- rhombohedral Co3Ni2Cu2 intermetallic in R3m, at 9 GPa: DFT (LDA) density of states within about 0.2 eV of the Fermi level 0.940 states/eV per atom, spin polarisation near the Fermi level -61.32 %, largest spin moment on one atom 1.537 μB
- orthorhombic Fe2PtPd3Ir2 intermetallic in Pmmm: DFT (PBEsol) density of states within about 0.2 eV of the Fermi level 1.090 states/eV per atom, spin polarisation near the Fermi level -13.84 %, largest spin moment on one atom 3.087 μB